* AsMgSe3 (#148): r2SCAN+D3(BJ) average electron effective mass 0.56 m₀
* Br6KNaTe (#149): HISS average electron effective mass 1.33 m₀
* C2FKO6Pb2 (#194), freestanding sheet, 2 monolayers: rVV10 average electron effective mass 0.96 m₀
* F8Ge2Zr (#12): HISS (remark: doubtful) average electron effective mass 1.40 m₀
* Br2CsIn (#15): PBEsol average electron effective mass 0.58 m₀
* BiGaHf2Pt2 (#122): WC average electron effective mass 0.66 m₀
* MoSSe2TeW (#8): r2SCAN+D3(BJ) average electron effective mass 0.62 m₀
* Ge2N8SiSn3 (#8): GLLB-SC average electron effective mass 0.18 m₀
* In2SSe (#186), freestanding sheet, 2 monolayers: rVV10 average electron effective mass 0.18 m₀
* MgSiTe4Tl2 (#121): r2SCAN average electron effective mass 0.42 m₀
* GeI4Pb (#12), freestanding sheet, 1L: r2SCAN+rVV10 average electron effective mass 0.27 m₀
* SbSe3Si (#148), freestanding sheet, 2 monolayers: HSE06+D3 average electron effective mass 0.16 m₀
* Ba4Si2SeS7 (P1): r2SCAN average electron effective mass 0.85 m₀
* CCu2K2Si3 (#107): MS2 average electron effective mass 0.45 m₀
* Hf3LaO14Y3Zr (#166): PBEsol average electron effective mass 0.68 m₀
* Ca2PbSnO6 (P21/c): PBEsol average electron effective mass 0.47 m₀
* Be2GeP4Si (#82): r2SCAN average electron effective mass 0.33 m₀
* As2BaCaZn (#36): r2SCAN average electron effective mass 0.31 m₀
* Ga2InSeTe2 (#8), freestanding sheet, 1L: rev-vdW-DF2 average electron effective mass 0.29 m₀
* CdCu2S3SeSi (#8): HISS average electron effective mass 0.22 m₀
* Co2GaNb2Sb (#122): PBEsol (remark: doubtful) average electron effective mass 0.27 m₀
* In6O8TaV (#25): PBEsol average electron effective mass 0.66 m₀
* AlAuTi (#216): r2SCAN average electron effective mass 0.74 m₀
* Al3As2Sb (#31): TASK average electron effective mass 0.32 m₀